Computed values

| formula | case | method | remark | result |
|---|---|---|---|---|
| Pt(111) without adsorbates | one impact of a neutral 6.8 eV Xe atom, polar angle of incidence 45°, impact parameters of 0.89 Å and 1.11 Å with respect to two first-layer Pt atoms, surface temperature 0 K, depth counted downward from the top host atom | r²SCAN molecular dynamics | one trajectory, not a mean | instantaneous projectile kinetic energy (t = 1.3 fs) 6.86 eV; instantaneous projectile kinetic energy (t = 24 fs) 6.90 eV; instantaneous projectile kinetic energy (t = 44.4 fs) 6.92 eV; instantaneous projectile kinetic energy (t = 64.8 fs) 6.80 eV; instantaneous projectile kinetic energy (t = 85.6 fs) 6.35 eV; instantaneous projectile kinetic energy (t = 107.9 fs) 4.39 eV |
| W(100) without adsorbates | one impact of a neutral 15 eV He atom, normal impact, in-plane distance from the aim point 0.81 Å for outermost-layer W and 1.67 Å for W at depth 1.5 Å, sample at 0 K, depths referenced to the topmost host atom, negative outward | r²SCAN molecular dynamics | one trajectory, not a mean | instantaneous projectile kinetic energy (t = 14.1 fs) 11.73 eV; instantaneous projectile kinetic energy (t = 16.8 fs) 11.78 eV; instantaneous projectile kinetic energy (t = 22.5 fs) 8.41 eV; instantaneous projectile kinetic energy (t = 28.5 fs) 13.15 eV; instantaneous projectile kinetic energy (t = 31.1 fs) 13.71 eV; instantaneous projectile kinetic energy (t = 36.1 fs) 14.07 eV |